DFT results

Co5Ni in C2/m, #12 was studied in r2SCAN meta-GGA, where its shortest Co–Co bond length equals 2.47 Å and its d_NN(Co–Ni) equals 2.47 Å.
U3Co2Si7 in Cmmm, #65 was studied in r2SCAN meta-GGA, where its d_NN(Co–Si) equals 2.24 Å and its d_NN(U–Si) equals 2.82 Å.
Within r2SCAN meta-GGA, SrPd3AuIn in P-6m2, #187 is found to have a d_NN(Pd–Au) of 2.72 Å, a d_NN(Pd–In) of 2.72 Å and a d_NN(Sr–Au) of 3.31 Å.
Within r2SCAN meta-GGA, Ag3CuF7 in Cm is found to have a d_NN(Cu–F) of 1.90 Å and a d_NN(Ag–F) of 2.13 Å.
Within r²SCAN+rVV10, LiIn2PaTe4 in P2/m is found to have a d_NN(Pa–Te) of 2.93 Å, a d_NN(Li–Te) of 3.01 Å and a d_NN(In–Te) of 3.28 Å.
CaYRhGe2 in C2/m, #12 was studied in r2SCAN meta-GGA, where its d_NN(Rh–Ge) equals 2.47 Å, its shortest Ge–Ge bond length equals 2.58 Å, its d_NN(Y–Ge) equals 3.01 Å and its d_NN(Ca–Ge) equals 3.03 Å.
Within r2SCAN meta-GGA, YbSb2S4 in Pnma, #62 is found to have a d_NN(Sb–S) of 2.43 Å and a d_NN(Yb–S) of 2.80 Å.
PbBiF7 in P21, #4 was studied in r2SCAN meta-GGA, where its d_NN(Pb–F) equals 2.05 Å and its d_NN(Bi–F) equals 2.25 Å.
Ca3Co2Ge4 in C2/m, #12 was studied in r2SCAN meta-GGA, where its d_NN(Co–Ge) equals 2.33 Å, its d_NN(Ca–Co) equals 3.01 Å and its d_NN(Ca–Ge) equals 3.03 Å.
Within r²SCAN+rVV10, C22H28Cd2Cl2N4O6 in P-1, #2 is found to have a d_NN(H–O) of 1.00 Å, a d_NN(N–H) of 1.03 Å, a d_NN(H–C) of 1.08 Å, a d_NN(C–O) of 1.26 Å, a d_NN(N–C) of 1.32 Å and a d_NN(N–Cd) of 2.26 Å.
Within r²SCAN+rVV10, WMoSe2S2 in P-6m2, #187 is found to have a d_NN(W–S) of 2.42 Å and a d_NN(Mo–Se) of 2.51 Å.
Within r2SCAN meta-GGA, NbPd9Ag2 in P4/mmm, #123 is found to have a d_NN(Nb–Pd) of 2.73 Å, a shortest Pd–Pd bond length of 2.73 Å and a d_NN(Pd–Ag) of 2.79 Å.
Rb3Pm2DyO6 in C2/m, #12 was studied in r2SCAN meta-GGA, where its d_NN(Dy–O) equals 2.32 Å, its d_NN(Pm–O) equals 2.39 Å and its d_NN(Rb–O) equals 2.91 Å.
Sr3LaAl8 in R3m, #160 was studied in r2SCAN meta-GGA, where its shortest Al–Al bond length equals 2.88 Å, its d_NN(La–Al) equals 3.38 Å and its d_NN(Sr–Al) equals 3.39 Å.
Within r2SCAN meta-GGA, Pt2RhAl in Fmmm, #69 is found to have a d_NN(Rh–Al) of 2.49 Å and a d_NN(Pt–Al) of 2.51 Å.
Within r2SCAN meta-GGA, MnNi4Rh in C2/m, #12 is found to have a shortest Ni–Ni bond length of 2.46 Å, a d_NN(Mn–Ni) of 2.52 Å and a d_NN(Ni–Rh) of 2.53 Å.
Within r2SCAN meta-GGA, LaMnPdSi2 in I-4m2, #119 is found to have a shortest Si–Si bond length of 2.44 Å, a d_NN(Mn–Si) of 2.52 Å, a d_NN(Pd–Si) of 2.52 Å and a d_NN(La–Si) of 3.23 Å.
Within r2SCAN meta-GGA, Ba5In6 in P-6m2, #187 is found to have a shortest In–In bond length of 3.01 Å and a d_NN(Ba–In) of 3.51 Å.
Within r2SCAN meta-GGA, Ba4Ca3Mg in P4/mmm is found to have a d_NN(Ba–Mg) of 3.76 Å and a d_NN(Ba–Ca) of 4.20 Å.
GaAlBi in P21/m, #11 was studied in r2SCAN meta-GGA, where its shortest Ga–Ga bond length equals 2.64 Å, its d_NN(Ga–Al) equals 2.67 Å and its d_NN(Ga–Bi) equals 2.89 Å.
NiCu2Au in P4/mmm, #123 was studied in r2SCAN meta-GGA, where its d_NN(Ni–Cu) equals 2.43 Å and its d_NN(Cu–Au) equals 2.68 Å.
WRuB in C2/m, #12 was studied in r2SCAN meta-GGA, where its shortest B–B bond length equals 1.79 Å, its d_NN(Ru–B) equals 2.20 Å and its d_NN(W–B) equals 2.28 Å.
ZnSn4 in I4/mmm was studied in r2SCAN meta-GGA, where its d_NN(Zn–Sn) equals 2.87 Å.
Within r2SCAN meta-GGA, NaMg2IO6 in Pnnm, #58 is found to have a d_NN(I–O) of 1.84 Å, a d_NN(Mg–O) of 2.06 Å and a d_NN(Na–O) of 2.06 Å.
Zr4Al11Si in Pmmm, #47 was studied in r2SCAN meta-GGA, where its d_NN(Zr–Si) equals 2.79 Å, its d_NN(Zr–Al) equals 2.80 Å and its shortest Al–Al bond length equals 2.82 Å.
Within r2SCAN meta-GGA, Y2Ru5InB2 in P4/mbm, #127 is found to have a d_NN(Ru–B) of 2.21 Å, a d_NN(Y–B) of 2.77 Å and a d_NN(Ru–In) of 2.78 Å.
PdAu3 in I4/mmm, #139 was studied in r2SCAN meta-GGA, where its shortest Au–Au bond length equals 2.86 Å and its d_NN(Pd–Au) equals 2.86 Å.
La2Al2Si in Cmcm, #63 was studied in r2SCAN meta-GGA, where its d_NN(Al–Si) equals 2.51 Å, its shortest Al–Al bond length equals 2.59 Å, its d_NN(La–Si) equals 3.21 Å and its d_NN(La–Al) equals 3.26 Å.
NiTcI6 in P-31m was studied in r²SCAN+U+rVV10, where its d_NN(Tc–I) equals 2.73 Å and its d_NN(Ni–I) equals 2.75 Å.
Within r²SCAN+rVV10, C14H18 in P21/c, #14 is found to have a d_NN(C–H) of 1.08 Å and a shortest C–C bond length of 1.35 Å.
BaPdInGa in R3m, #160 was studied in r2SCAN meta-GGA, where its d_NN(Pd–Ga) equals 2.61 Å, its d_NN(Pd–In) equals 2.82 Å and its d_NN(Ba–Ga) equals 3.51 Å.
LaRhTe in F-43m, #216 was studied in r²SCAN+rVV10, where its d_NN(La–Rh) equals 2.91 Å and its d_NN(Rh–Te) equals 2.91 Å.